First-principles data

| crystal | symmetry | case | method | M_tot(with vacancy) − M_tot(pristine) [Bohr magnetons] |
|---|---|---|---|---|
| ZnTi6N4 | Cmcm, #63 | neutral missing N atom (v(N)) | r2SCAN | 0.00 |